DFT results

Calculations on CoPtB (Ima2) (on the lattice of CoNiB) with BLYP yield a theoretical bandgap energy of 0.00 eV.
Calculations on W2TaReS8 (P-6m2) (uniaxial strain ε = -1% along [11-20]) with PBE+D3(BJ) yield a volume per atom of 17.6 A^3/atom.